r²SCAN predicts that the (110) surface of ScNbRuRh in F-43m (6.7 Å film) has a mean distance to the closest neighbouring atom of 2.664 Å, a film thickness (nucleus to nucleus) of 4.986 Å and a shortest nearest-neighbor distance of 2.581 Å.

PET-OMat-S (machine-learned potential) gives Hf5MoSi4 in P4/m a V/N of 17.4 Å3/atom.

r²SCAN+rVV10 gives a neutral Te monovacancy (VTe) (site 3 of 3) in orthorhombic Mo1 Se1 Te3 W1 in Pmm2, no. 25 (24-atom supercell, referenced to the pure elements) an energy of formation of 2.76 eV.

HSE06 predicts that the (11-20) surface plane of trigonal Ge2 Pt2 Zn1 in P-3m1, no. 164 (slab thickness = 8.6 Å) has a mean density of states in a window of roughly ±0.2 eV centred on EF of 0.218 states/eV per atom.

r²SCAN gives cubic cesium hexabromouranate(IV) in Fm-3m, no. 225 a maximum site-projected spin moment of 2.110 μB.

r²SCAN predicts that the (10-10) surface plane of trigonal Cu5 In4 Ni3 in P-3m1, no. 164 (slab thickness = 7.4 Å) has a vacuum work function of 4.43 eV.

r²SCAN predicts that hexagonal Co1 Nb2 Ni3 in P63/mmc, no. 194 (remark: doubtful) has a formation energy of -0.15 eV/atom.

PET-OMat-S (machine-learned potential) gives Pt substituting for Zn (PtZn) in stannite Cu2ZnSiTe4 in I-42m, no. 121 (sublattice concentration 1/4) a ΔE_sub of 0.93 eV.

PBEsol gives Cu2AlS3 in Cc a mean density of states in a window of roughly ±0.4 eV centred on EF of 0.488 states/eV per atom.

OFR2 gives Pt substituting for Ni (PtNi) (site 2 of 3) in monoclinic Ca1 Hf2 Ni9 in C2/m, no. 12 (sublattice concentration 1/27) a mean density of states in a window of roughly ±0.4 eV centred on EF of 1.004 states/eV per atom, a spin polarization ratio near the Fermi energy of -12.26 % and a maximum site-projected spin moment of 0.178 μB.

LAK predicts that the (110) surface plane of monoclinic O3 Re1 Sr1 in C2/m, no. 12 (slab thickness = 15.6 Å) has a VBM depth below vacuum of 3.56 eV.

PBEsol predicts that Dy substituting for Y (DyY) in cubic yttrium hexaboride in Pm-3m, no. 221 (sublattice concentration 1/8) has a length of lattice vector a of 4.077 Å, a ⟨dNN⟩ (dopant site, 24-fold coordination) of 2.996 Å and a relative variation of the volume per atom of 0.153 %.

PBEsol predicts that orthorhombic Be1 Hg2 S3 in Cmc21, no. 36 has a calculated E_gap of 0.79 eV.

PBEsol gives orthorhombic Co5 Mo2 Rh1 in Amm2, no. 38 a maximum site-projected spin moment of 0.484 μB.

PBEsol gives tetragonal Ba1 Ir1 Ni1 Si2 in I-4m2, no. 119 a wavenumber of the lowest-lying optical phonon at the Brillouin zone centre (negative if imaginary) of 98.26 1/cm.

HSE12 gives tetragonal Ge2 Rh4 Y1 in P42/mnm, no. 136 a mean density of states in a window of roughly ±0.4 eV centred on EF of 0.398 states/eV per atom.

optB88-vdW gives Nb substituting for Si (NbSi) in orthorhombic zinc silicon nitride in Pna21, no. 33 (sublattice concentration 1/8) a total spin moment per cell of 1 μB and a maximum site-projected spin moment of 0.700 μB.

r²SCAN gives the (11-20) surface plane of hcp tin in P63/mmc, no. 194 (slab thickness = 11.8 Å) a vacuum work function of 4.18 eV. In experiments on Sn (A5, I41/amd), the work function is 4.31 eV (photoelectric).

r²SCAN gives the (100) surface plane of tetragonal As1 Ga1 In2 P2 in I-4m2, no. 119 (slab thickness = 8.2 Å) a VBM depth below vacuum of 5.23 eV.

r²SCAN gives tetragonal Ag1 Al1 Cu1 In1 Te4 in I-4, no. 82 a polycrystalline shear modulus in the Voigt-Reuss-Hill approximation of 19.56 GPa, a VRH-averaged elastic modulus E of 51.79 GPa, an AgCuAl2Te4–AgCuIn2Te4 mixing energy (I-42m endmembers as reference) of -2.954 meV/atom, a Poisson's ratio (Voigt–Reuss–Hill average) of 0.324, an isotropic aggregate VP of 3.656 km/s and a transverse sound velocity vt of the polycrystalline aggregate of 1.867 km/s.

r²SCAN+rVV10 predicts that In substituting for Ga in orthorhombic LaGaO3 in Pnma (1 in 8) (remark: doubtful: it includes the strain energy of another functional's geometry) has a ΔE_sub of 1.40 eV.

LDA+U predicts that trigonal F6 Mg1 Sr1 Zn1 in P312, no. 149 has a V/N of 13.2 Å3/atom.

rev-vdW-DF2 predicts that Pt2TeSCl4 in P1 (remark: doubtful: two programs disagree under rev-vdW-DF2) has a hole effective mass (harmonic mean over directions) of 1.032 mₑ.

PBEsol gives the (11-20) surface plane of trigonal Cl6 Ge1 Sc1 Tl1 in P312, no. 149 (slab thickness = 13.4 Å) a calculated E_gap of 3.04 eV.